Formula; Symmetry; System; Functional; Remark; Result; lab value
rock-salt SrO; Fm-3m; (001) surface, 7.8 Å film; DFT-PBE; -; theoretical lowest direct band-gap energy E_dir 2.337 eV; bulk SrO (NaCl type, Fm-3m): smallest direct gap = 5.79 eV (single crystal, 2 K, direct gap at X point)
ordered Mg0.5Zn0.5O; P4/mmm, #123; -; DFT (r2SCAN); -; energy of mixing ΔE_mix (reference states: MgO and ZnO, both in space group Fm-3m) -3.278 meV atom⁻¹; -
PtNi3; C2/m; -; DFT-PBE; -; volume 12.2 Å³ per atom; -
ordered CuHf1.5Zr0.5; Cm, #8; -; DFT (r2SCAN); doubtful: it includes the strain energy of another functional's geometry; formation energy from the elements -0.07 eV per atom; -
silicon diselenide; Ibam, #72; neutral selenium vacancy defect (Vac_Se), 36-atom supercell, Si-rich conditions; PET-MAD-S 1.6+D3(BJ) (machine-learned potential); -; E_f 1.77 eV; -
VTiTa2C4(010) slab; C2/m, #12; 6.1 Å thick film; DFT-PBEsol; -; N(E) within ~0.2 eV of E_F 0.466 states/eV per atom; -
Ti4CdAlC2; P-6m2; Zn substituting for Al, 1 in 4; MACE-MPA-0 (machine-learned potential); -; substitution energy E_sub 0.66 eV; -
Ge2C3; R3m, #160; two-dimensional (2D) nanosheet, 2 monolayers; DFT (r2SCAN); doubtful; work function φ 4.75 eV; -
ordered Hf0.5Zr0.5O2; Pc, #7; neutral native hafnium interstitial (Hf_i), 24-atom supercell, referenced to the pure elements; DFT (r2SCAN); doubtful: it includes the strain energy of another functional's geometry; E_f 5.02 eV; -
ordered W0.6Mo0.4; Fmmm, #69; -; DFT-PBEsol; -; volume 15.6 Å³ per atom; -
Zn3Mg4O7; Cm, #8; neutral oxygen vacancy defect (Vac_O) (site 1 of 7), 28-atom supercell, referenced to the pure elements; SevenNet-l3i5 (machine-learned potential); -; E_f 4.41 eV; -
CuAl2(10-10) slab; P-3m1, #164; 5.0 Å thick film; DFT-PBE; -; N(E) within ~0.2 eV of E_F 0.473 states/eV per atom; -
Cu2SrGe2(100) slab; I4/mmm, #139; 6.3 Å thick film; DFT-PBEsol; -; work function φ 3.94 eV; -
tin dioxide; -; (100)-oriented slab, with a thickness of about 7 Å; DFT-PBE; -; "a 3.230 angstrom; unit-cell parameter b 4.816 angstrom; ⟨d_NN⟩ 2.050 angstrom; geometric thickness (center to center of the outermost atoms) 7.008 angstrom"; -
ordered Zr0.5Ti0.5Si2(010) slab; Amm2, #38; 7.2 Å thick film; DFT-PBE; -; surface formation energy 1.90 J/m^2; -
nickel diarsenide(110) slab; Fm-3m, #225; 8.3 Å thick film; DFT (LDA); -; surface formation energy 0.90 J/m^2; -